Simulation summary

TiGeSi [F222], (110)-oriented surface, 4.2 Å thick film
functional: DFT (r2SCAN)
⟨dNN⟩: 2.492 Å
extent of the slab's atomic coordinates along the surface normal: 3.258 Å
shortest interatomic contact: 2.465 Å

NiPtSiGe [P21], (100)-oriented surface, 10.8 Å thick film
functional: DFT (r2SCAN)
E_vac − EF: 4.89 eV

Co3Fe3Si2 [R3m]
functional: DFT (PBE)
N(E) within ~0.4 eV of EF: 0.507 states/eV per atom
spin polarization near EF: -10.66 %
maximum site-projected spin moment: 2.806 μB

GaInAlTe2S2 [Pm]
functional: DFT (r2SCAN)
N(E) within ~0.4 eV of EF: 0.241 states/eV per atom

In4AsSb2P [Pm]
functional: PET-OMat-S+D3(BJ) (machine-learned potential)
formation energy: -0.06 eV/atom

Co2PtNi9 [P-3m1]
functional: PET-OMat-S (machine-learned potential)
atomic volume: 11.3 A^3/atom

PbMgLi2 [P63/mmc], (0001)-oriented surface, 4.3 Å thick film
functional: DFT (PBE)
EA: 2.34 eV

rock-salt zirconium carbide, (001)-oriented surface, 14.1 Å thick film
functional: PET-OMat-S (machine-learned potential)
surface energy σ: 1.56 J/m^2
experiment: ZrC (Fm-3m): mean surface energy 0.9 J/m²

NbAsP [C2/m], (100)-oriented surface, 12.1 Å thick film
functional: MACE-MPA-0 (machine-learned potential)
surface energy σ: 1.41 J/m^2

HfTiMo2C4 [C2/m], (010) surface, 6.2 Å film
functional: DFT (PBE)
E_vac − EF: 3.90 eV

Co3Fe2MnP3 [Amm2]
functional: PET-OMat-S (machine-learned potential)
K0: 199 GPa

ordered Mg0.5Zn0.5O [R3m], (11-20)-oriented surface, 9.7 Å thick film
functional: RPBE
remark: doubtful: it includes the strain energy of another functional's geometry
surface energy σ: 0.98 J/m^2

In6P3Sb2As [Cm], (010)-oriented surface, 6.5 Å thick film
functional: PW91
remark: doubtful: it includes the strain energy of another functional's geometry
surface energy σ: 0.47 J/m^2

PtMo, slab cut parallel to the (100) plane, film thickness ca. 11 Å, {0001} surface in the underlying hexagonal setting, Co substitution at the outermost Mo positions
functional: BLYP
net spin moment: 0.40 μB per atom

NiPtZrSi2 [F222]
functional: WC
N(E) within ~0.4 eV of EF: 0.597 states/eV per atom

PtCs2C2 [P-3m1], (11-20)-oriented surface, 8.6 Å thick film
functional: LAK
remark: doubtful: it includes the strain energy of another functional's geometry
surface energy σ: 0.37 J/m^2